PBEsol predicts that chemical (antisite) disorder in cubic nickel disilicide (No. 225) (chemical long-range order 0.89 on a scale from 0 for random to 1 for ordered) has a typical distance from Ni to the nearest Ni of 3.71 Å, a typical distance from Ni to the nearest Si of 2.31 Å and a typical distance from Si to the nearest Si of 2.63 Å.

PBEsol gives randomly placed Si atoms on Ni sites in NiSi (Pnma) (12.0 per 100 lattice sites, or 24% of the Ni sites) (remark: many defects may have changed form on relaxing; a cell changed shape, which a film might not allow) a typical distance from Ni to the nearest Ni of 2.41 Å, a typical distance from Ni to the nearest Si of 2.26 Å and a typical distance from Si to the nearest Si of 2.48 Å.